Computed values

GaIn₂BiS₆ (#11) by r2SCAN+rVV10 → formation energy of a surface S vacancy 1.96 eV
SiS₂ (#14) by r2SCAN+rVV10 → formation energy of a surface S vacancy 2.38 eV